{"formula": "GaN", "case": "Na_Ga, charge -1, spin 1/2, about Cs symmetry, nucleus: Ga with 4 N at 1.94 to 1.95 Å, 3.43 Å from the atom with the most spin", "xc": "r²SCAN on HSE06 geometries", "CQ(⁶⁹Ga) [MHz]": 1.98, "Voronoi spin population of the atom [electrons]": -0.002}